crystal	case	method	remark	result
near-interface Ga dangling bond (three N neighbours) with an extra H, Si3N4 on polar-face Al0.25Ga0.75N	0.6 Å inside Al0.25Ga0.75N from interface 1, where its (0001) metal face meets Si3N4	HSE06	one site in one model; a lower structure may be missing; not checked against measurements	energy cost of removing the bound H as a free atom with E_F at mid-gap of Al0.25Ga0.75N 2.46 eV
Sn replacing Ga, plus added H, near the interface of an amorphous HfO2 layer on amorphous InGaZnO4	at a depth of 2.4 Å in amorphous InGaZnO4 from interface 2	r²SCAN	one site in one model; not checked against measurements	energy required to remove the H atom to a free atom, with the Fermi level at the VBM of amorphous InGaZnO4 4.53 eV; binding energy E_b referenced to an isolated H atom, positive for a bound state, for the Fermi level at the middle of the amorphous InGaZnO4 band gap 3.77 eV; binding energy of H relative to a free H atom (positive if bound), Fermi level at the CBM of amorphous InGaZnO4 3.02 eV
an O vacancy with added H near the interface of amorphous HfO2 on amorphous SiO2	5.5 Å into the amorphous HfO2 from interface 1	r²SCAN	one site in one model; a lower structure may be missing; not checked against measurements	binding energy E_b referenced to an isolated H atom, positive for a bound state, for the Fermi level at the middle of the amorphous HfO2 band gap 3.04 eV
regular Si–Si bond with a single additional H atom, near the SiO2/Si-strained Si0.75Ge0.25(001) interface	1.6 Å deep in Si0.75Ge0.25, measured from interface 1	HISS	one site in one model; not checked against measurements	binding energy of H relative to a free H atom (positive if bound), charge state +1 before and after binding 2.73 eV; binding energy of H in the p-type limit (E_F at the Si0.75Ge0.25 VBM, free-atom reference, positive if bound) 1.71 eV; energy cost of removing the bound H as a free atom with E_F at mid-gap of Si0.75Ge0.25 1.12 eV